First-principles data

* H2 Rb1 S2 Tl1 in #6: HSE06 magnetic moment 0.00 μ_B/atom
* Th2Pb in I4/mmm: r²SCAN magnetic moment 0.00 μ_B/atom
* ScTaS4 in P2/m: r²SCAN magnetic moment 0.00 μ_B/atom
* intermetallic Au<sub>3</sub>Cd<sub>5</sub> in #140: r2SCAN+rVV10 magnetic moment 0.00 μ_B/atom
* Ag1 As1 Cl6 K2 in #87: r2SCAN+rVV10 magnetic moment 0.00 μ_B/atom
* Br1 I1 O2 Sb2 in #8: r2SCAN+rVV10 magnetic moment 0.00 μ_B/atom
* actinium gallium oxide (AcGaO<sub>3</sub>) in #74: HSE06 magnetic moment 0.00 μ_B/atom
* SbAsO4 in P21/m: r2SCAN+rVV10 magnetic moment 0.00 μ_B/atom